According to HSE06+D3, C8H2Cl4O4 [C2/m] (at 1.5 GPa) (remark: doubtful: two programs disagree under rVV10) has a harmonic average of the effective mass of holes over crystal directions of 4.009 mₑ.